compound; symmetry; method; result
Mn4ZnC2P; No. 187; DFT-r2SCAN; "EFG V_zz (Zn) -6.68 ×10²¹ V/m²; quadrupole asymmetry parameter for zinc 0.00; Zn quadrupolar coupling magnitude 19.7 MHz; highest NQR transition frequency for Zn 5.91 MHz; EFG V_zz (C) 0.74 ×10²¹ V/m²; quadrupole asymmetry parameter for carbon 0.00"
CdGaIO6; P-31c; DFT-HSE06; "theoretical minimum direct band gap 3.51 eV; theoretical band gap in the presence of spin-orbit coupling 3.43 eV; theoretical minimum direct band gap with spin-orbit coupling 3.52 eV"
CaMg3O4; Pmmm; DFT-r2SCAN; V/N 10.5 Å3/atom
AgAuAl2Te4; No. 121; r²SCAN+rVV10; "mean Bader atomic volume of silver 24.4 Å3; mean Bader atomic volume of gold 28.9 Å3; mean Bader atomic volume of aluminum 9.0 Å3; mean Bader atomic volume of tellurium 42.0 Å3"
MnPaCl6; P-31m; r²SCAN+U+rVV10; "effective density of states in the valence band at room temperature 5.7e+20 per cm³; energy offset ΔE to the next same-spin valence band 2.68 eV; depth of the opposite-spin valence-band top below the VBM 2.18 eV"
Fe3Ga; Pm-3n; DFT-r2SCAN; "plasma energy ħω_p 6.27 eV; root-mean-square Fermi velocity 5.89 ×10⁵ m/s; ρ_0 × λ 9.02 ×10⁻¹⁶ Ω m²; current spin polarization 73 %"
HfZrNi; No. 69; DFT-r2SCAN; "shortest Ni–Ni bond length 2.61 Å; distance between the nearest hafnium and nickel atoms 2.69 Å; distance between the nearest zirconium and nickel atoms 2.79 Å"
Ca3Co2Sn7; No. 65; DFT-r2SCAN; "EFG V_zz (Co) 2.14 ×10²¹ V/m²; quadrupole asymmetry parameter for cobalt 0.47; Co quadrupolar coupling magnitude 21.7 MHz; highest NQR transition frequency for Co 4.56 MHz"